[HSE06] monoclinic HfO₂, Ni incorporated on the Hf sublattice, charge 0, spin 1, about C1 symmetry, nucleus: Hf with 7 O at 2.04 to 2.25 Å, 3.82 Å from the atom with the most spin (remark: the ground state is unsure): Voronoi spin population of the atom = -0.011 electrons, atomic p spin population ρ_p (PAW sphere) = -0.001 electrons, d-projected spin magnetization within the atom's PAW sphere = -0.011 electrons
[PBEsol on HSE06 geometries] diamond cubic Si (Fd-3m), W on Si's site, charge 0, spin 1, about Td symmetry, nucleus: Si with 4 Si at 2.36 Å, 3.88 Å from the atom with the most spin, mean of 12 alike: Voronoi spin population of the atom = 0.021 electrons
[r²SCAN on HSE06 geometries] 4H-CSi (P6₃mc), pair made of interstitial N and interstitial N, 4H polytype, charge +1, spin 1/2, about C1 symmetry, nucleus: C with 2 N at 1.39 to 1.43 Å and 3 Si at 1.90 to 2.24 Å, 1.43 Å from the atom with the most spin (remark: this charge is never the stable one): Voronoi spin population of the atom = 0.147 electrons
[HSE06] low quartz (O₂Si), interstitial N, charge 0, spin 1/2, about C1 symmetry, nucleus: Si with 4 O at 1.61 Å, 4.23 Å from the atom with the most spin: Voronoi spin population of the atom = 0.000 electrons
[r²SCAN on HSE06 geometries] β-Si3N4 (P63/m), Mg on Si's site next to O on N's site, charge 0, spin 1/2, on the N site with 3 Si at a mean 1.74 Å, about C1 symmetry, nucleus: Si with 4 N at 1.73 to 1.74 Å, 3.34 Å from the atom with the most spin: Voronoi spin population of the atom = 0.000 electrons